Computed values

(112)-oriented ordered Ga0.5Al0.5Sb surface in P-4m2 by RPBE -> ΔE_ads of undissociated H2O at the RPBE level -0.64 eV